Calculated properties

formula; system; method; remark; result
interstitial hydrogen in low-density amorphous InGaZnO4 (5.24 g/cm³); 168-atom sample no. 2; HSE06 + transition-state theory with r²SCAN prefactors; "a learned potential made the glass; the activation energy is too high, to judge by measurements"; "activation energy for defect diffusion (charge +1, 100–400 °C) 0.99 eV; common logarithm of the pre-exponential diffusion constant D₀ in cm² s⁻¹, charge state +1, 100 to 400 °C -2.6"
a-SiO2 with an OH site density of 4.1 sites/nm²; "reaction [C2H3O2]* + Mo(cht)(CO)3 → [C2H3O2]Mo(cht)(CO)2* + CO (Mo(cht)(CO)3 = tricarbonyl(cycloheptatriene)molybdenum) at a full inhibitor layer of acetic acid (bound by AcOH + OH* → C2H3O2* + H2O; 3.4 per nm²), 1.45 nm² cell"; optB88-vdW//r²SCAN+rVV10; "not checked against measurements; an unconfirmed saddle; one patch of a glass that a learned potential made; the slab has a lower form"; "transition-state energy relative to the separated reactants 0.60 eV; activation energy Ea referenced to the adsorbed state 1.55 eV"
bare Mo(110); "Cl atom (bonded to Si; one of 2 alike) of intact adsorbed Si2Cl6, coverage 0.89 per nm²"; r²SCAN ΔSCF on r²SCAN+rVV10 geometries; "not checked against measurements; at best metastable, as a reacted form is lower"; initial-state term of ΔEB(Cl 2p3/2) relative to Cl attached to Si in Si2Cl6 gas, after adding the work function Φ of the adsorbate-free surface 0.98 eV
slab model of the monoclinic HfO2 (011) surface (P21/c, free-standing, 8 cation layers); with 4 H2O taken up on each face per 37 Å² cell; r²SCAN+rVV10; not checked against measurements; "distance between cation planes 1 and 2, counting inward from the surface (average of top and bottom faces) 1.568 Å; distance between cation planes 2 and 3, counting inward from the surface (average of top and bottom faces) 2.121 Å; distance between cation planes 3 and 4, counting inward from the surface (average of top and bottom faces) 1.551 Å; distance between cation planes 4 and 5, counting inward from the surface (average of top and bottom faces) 2.133 Å"